[DFT-PBEsol] α-cristobalite SiO2(101) with 4.9 single silanols per nm², band of the bend of CH bonded to two C and Hf (mixed with the C-C stretch of CH bonded to two C and Hf; the 3rd highest in wavenumber of 7 such; 3 modes per cell) at the reacting site after the step O-H* + Hf(MeCp)2Me(OMe) → O-Hf(MeCp)Me(OMe)* + MeCpH, 1.6 nm² cell (remark: not checked against measurements; the product may have lower forms): absolute IR intensity A per cell (E-field perpendicular to the surface) = 2.8 km/mol
[r²SCAN on HSE06 geometries] monoclinic HfO2 (space group P2_1/c, monoclinic), F_O-Si_Hf associate, charge 0, spin 1/2, on the O site with 3 Hf at a mean 2.08 Å, about C1 symmetry, nucleus: O with 3 Hf at 2.09 to 2.16 Å, 2.49 Å from the atom with the most spin (remark: the sign means little, as η is near 1): ¹⁷O NQCC = 0.37 MHz